compound; case; functional; remark; result
an N vacancy with added H near the interface of Al2SiO5 on GaN(0001); 0.8 Å into the GaN from interface 2, the N face, (000-1), of GaN against Al2SiO5; HISS; "one site in one model; one charge is only metastable; the glass itself may hold the carrier; its depth differs with its charge; the same calculation in HSE06 missed its lab check"; energy of the -1/-2 transition level relative to the valence-band edge of GaN 4.62 eV
an N dangling bond (backed by three Ga) near the interface of Si3N4 on GaN(1-100); 0.8 Å into the GaN from interface 1; HSE06; "one site in one model; the carrier is trapped on other atoms nearby; this method failed its lab check on Si and SiC"; "energy of the +1/0 transition level relative to the valence-band edge of GaN 0.97 eV; energy of the 0/-1 transition level relative to the valence-band edge of GaN 1.60 eV"
near-interface O vacancy in HfO2/GaN(0001); 3.0 Å into the amorphous HfO2 from interface 1, the Ga face, (0001), of GaN against HfO2, at a site bonded to 3 Hf; HISS; "one site in one model; one charge is only metastable; the glass itself may hold the carrier; includes a wider rearrangement of the stack; the defect moves or rebonds away from this site; the same calculation in HSE06 missed its lab check"; energy of the +1/0 transition level relative to the valence-band edge of GaN 4.37 eV
near-interface O vacancy in Al2O3/GaN(0001); 2.7 Å into the amorphous Al2O3 from interface 1, the Ga face, (0001), of GaN against Al2O3; HISS; "one site in one model; one charge is only metastable; includes a wider rearrangement of the stack; the carrier is trapped on other atoms nearby; a lower structure may be missing; the same calculation in HSE06 missed its lab check"; energy of the +2/+1 transition level relative to the valence-band edge of GaN 4.69 eV
V_Ga-H complex near the interface of SiO2 on polar GaN faces; 3.3 Å into the GaN from interface 1, the Ga face, (0001), of GaN against SiO2; HISS; "one site in one model; a metastable level in HSE06; the defect moves or rebonds away from this site; an unsure charge correction; the same calculation in HSE06 missed its lab check"; energy of the +4/+3 transition level relative to the valence-band edge of GaN 0.78 eV